Simulation summary

PET-OMat-S (machine-learned potential) predicts that Tl8Al (space group I4/mmm) has an elastic constant C44 of 7.77 GPa and a Poisson's ratio (Voigt–Reuss–Hill average) of 0.398. DD-PBE0 gives BaSrYVO6 (space group No. 82) (on the lattice of BaSrYTaO6) a calculated lowest direct band-gap energy E_dir of 2.858 eV. PBEsol gives Mn3P (space group No. 63) (-2.4% uniaxial strain along [010]) a magnetization M of 0.35 μB per atom. r²SCAN predicts that Na2LiAu3C6 (space group R32) has an effective mass of electrons of 0.30 m_e. HSE06 predicts that Mg6SnO8 (space group No. 225) (-0.75% biaxial strain in the (001) plane) has a calculated band gap of 5.62 eV. PBEsol predicts that Mn2Ge (space group P63/mmc) (-3% uniaxial strain along [0001]) has a cell parameter a of 4.125 angstrom, a c of 4.837 angstrom, a density of 8.505 g cm⁻³, an average nearest-neighbor distance of 2.394 angstrom, a minimum first-shell distance around Ge of 2.381 angstrom and a maximum first-shell Ge–neighbour separation r_max of 2.671 angstrom. r²SCAN+rVV10 predicts that VSn2S2Se4 (space group C2/m) has a volume of 23.7 A^3/atom. PET-MAD-S 1.6 (machine-learned potential) gives VB3 (space group No. 166) an incompressibility of 247 GPa. PET-OMat-S (machine-learned potential) predicts that Nb6Fe7 (space group R-3m) has a volume of 14.2 A^3/atom. r²SCAN gives Ta4Al2CN (space group P312) a ΔH_f of -0.67 eV per atom. HLE17 predicts that Rb2VF4 (space group No. 139) (spins parallel) has a maximum atom-resolved spin moment of 2.786 μB. r²SCAN predicts that Cr2OTeI2 (space group No. 59) (at 1 GPa) has an electronic density of states near the Fermi level (within about 0.4 eV) of 0.591 states/eV per atom, a spin polarization P close to the Fermi level of 47.54 % and a maximum atom-resolved spin moment of 2.756 μB.